DFT results

| crystal | symmetry | case | experimental value | method | remark | result |
|---|---|---|---|---|---|---|
| Sr2CrO4Cl | Pbcm | selenium atom occupying a chlorine lattice site, 1 in every 4 substituted | - | PBEsol | - | a 6.463 angstrom; unit cell dimension b 7.447 angstrom; lattice parameter c 11.31 angstrom; average distance from the impurity site to the 18 nearest atoms 3.483 angstrom; volume change per atom -0.150 % |
| LiFeSSe (11-20) surface | P3m1 | 7.0 Å thick film | - | LDA | doubtful | electron work function 4.91 eV |
| ordered Sn0.5Ge0.25Si0.25O2 | Cmmm | neutral vacant tin site, 24-atom simulation cell | - | WC | doubtful: the moment doesn't fit the electron count, so bands are partly filled on this k-mesh | total spin moment per cell 1.023 μB; maximum site-projected spin moment 0.306 μB |
| Ge5C7 | Cm | - | - | PET-MAD-S 1.6 (machine-learned potential) | - | bulk modulus K 116 GPa |
| ordered BaZr0.5Ti0.5O3 | P4mm | - | - | PBE | - | average high-frequency dielectric constant 5.247; zero-frequency electronic refractive index (directional average) 2.291; extraordinary minus ordinary refractive index -0.099 |
| Si3C | P-4m2 | phosphorus atom occupying a silicon lattice site (next to 4 Si), biaxial ε_∥ = +1.2% on (001), 8.33% P | - | PBEsol | - | a 3.454 angstrom; lattice parameter c 4.907 angstrom; average distance from the impurity site to the 4 nearest atoms 2.292 angstrom; volume change per atom -1.270 % |
| 1T-platinum(IV) selenide | P-3m1 | bismuth atom occupying a selenium lattice site, 1 in every 18 substituted | - | PET-OMat-S (machine-learned potential) | doubtful: it includes the strain energy of another functional's geometry | substitution energy 0.15 eV |
| A15 wolfram (111) surface | - | 6.9 Å thick film | W (Im-3m): mean surface energy 2.9 J/m² | spline MEAM (force field) | - | surface energy per unit area 3.19 J/m2 |
| GaI3O9 | P6_3 | - | - | PBEsol | - | effective mass of electrons 0.69 m0 |
| CoAl3 | R-3m | - | - | PET-OMat-S (machine-learned potential) | - | lowest optical-branch frequency at the BZ center (negative for an imaginary mode) 116.0 cm-1 |
| TiSnTe4 | P2/m | neutral titanium on the tin site, 24-atom supercell, referenced to the pure elements | - | MACE-MPA-0 (machine-learned potential) | doubtful: it includes the strain energy of another functional's geometry | ΔE_f -1.58 eV |
| Sc3Al2InN6 | Cm | - | - | SCAN | - | directionally averaged hole effective mass (harmonic mean) 0.441 m0 |
| Si3H | - | nanosheet | - | PBEsol | - | ionisation energy 4.60 eV |
| AuSn4 | - | slab model of the (001) surface, around 10 angstroms thick, outermost tin swapped out for indium | - | PBE | - | average DOS within approximately ±0.2 eV of the Fermi level 0.436 states/eV per atom |
| Hf3Zr2Sn | Pmm2 | - | - | PET-MAD-S 1.6 (machine-learned potential) | - | formation energy per atom -0.15 eV atom⁻¹ |
| InAl2GaO6 | Cm | - | - | MACE-MPA-0 (machine-learned potential) | - | bulk modulus K 152 GPa |
| KSr2AsI2 (11-20) surface | P-6m2 | 9.0 Å thick film | - | PBEsol | - | conduction band minimum below the vacuum level 2.45 eV |
| ordered PbS0.5Se0.5 | R-3m | neutral selenium on the lead site, 28-atom simulation cell | - | PBE | - | average outward breathing displacement of the defect's nearest neighbours 0.065 angstrom; largest host-atom relaxation distance 0.156 angstrom |
| BaZrO3 | Cmmm | neutral O vacancy (site 2 of 2), under +1.2% of biaxial strain in the (110) plane, 30-atom cell, from the pure elements | - | PBE | - | ΔE_f 6.45 eV |
| fcc nickel (111) surface | - | 6.1 Å thick film | Ni (Fm-3m): mean surface energy 1.9 J/m² (solid-vapour, near melting point) | MEAM (force field) | - | surface energy per unit area 1.60 J/m2 |
| ordered In0.5Al0.5Sb | P3m1 | tin atom occupying an aluminum lattice site, -1.2% (0001) epitaxial strain, dopant fraction 1/9 | - | PBE+D3(BJ) | doubtful: it includes the strain energy of another functional's geometry | substitution energy 0.68 eV |
| A15 Nb3Pt | Pm-3n | - | - | PBE | - | Voigt–Reuss–Hill shear modulus 84.33 GPa; aggregate Young's modulus Y (VRH) 222.6 GPa; stiffness matrix element C11 380.7 GPa; stiffness matrix element C12 119.2 GPa; stiffness matrix element C44 62.40 GPa; Poisson's ratio from the Hill-averaged bulk and shear moduli 0.320 |
| HfNb2Mo3N6 | P-6m2 | - | - | PBE+SOC | - | average DOS within approximately ±0.4 eV of the Fermi level 0.466 states/eV per atom |
| CdZn3O4 | P3m1 | (11-20) surface, 8.4 Å film | - | PET-OMAD-S (machine-learned potential) | - | surface energy per unit area 0.85 J/m2 |
| ordered ZrS0.5Se0.75Te0.75 | P3m1 | neutral vacant zirconium site (site 1 of 4), 48-atom supercell, referenced to the pure elements | - | r²SCAN | doubtful: it includes the strain energy of another functional's geometry | ΔE_f 4.63 eV |
| tungsten mononitride | P6_3/mmc | neutral vacant tungsten site (site 2 of 2), 32-atom host supercell, W-rich regime | - | r²SCAN | - | ΔE_f -1.61 eV |
| rutile tin(IV) oxide (001) surface | - | 9.6 Å thick film | - | PBE+D3 | - | surface energy per unit area 1.96 J/m2 |
| C15 YIr2 | - | zirconium atom occupying an yttrium lattice site, 12.5% Zr substitution | - | r²SCAN | doubtful: the average over energy may be far from the value at the Fermi level itself, and can even change the other way | average DOS within approximately ±0.4 eV of the Fermi level 0.706 states/eV per atom |
| ordered Hf0.5Zr0.5S1.5Te0.5 | Cm | nanosheet, 1 monolayer | - | PBE | doubtful | electron work function 4.97 eV |
| Cd3SeTe2 | C2 | neutral vacant selenium site, 24-atom supercell, referenced to the pure elements | - | optB88-vdW | doubtful: it includes the strain energy of another functional's geometry | ΔE_f 1.79 eV |
| SnSi2Ge3 (11-20) surface | P3m1 | 8.1 Å layer with hydrogen surface passivation | - | PBE | - | theoretical smallest direct gap 1.185 eV |
| ferroelectric lithium metaniobate (11-20) surface | R3c | 7.7 Å thick film | LiNbO3 (R3c): electron affinity 1.5 eV | PBEsol | - | conduction band minimum below the vacuum level 4.53 eV |